DFT results

We ran r2SCAN+U on CdFe2(AsO4)2(OH)2 in P21/c, no. 14 and found that its bulk modulus is 80 GPa.
When huntite-type CeFe3(BO3)4 is calculated with r2SCAN+U, the bulk modulus is 176 GPa.
When Mn6O11(OH) in Cc, no. 9 is calculated with r2SCAN, the bulk modulus is 176 GPa.
We ran r2SCAN on NaSrCu in Cmcm, no. 63 and found that its bulk modulus is 15 GPa.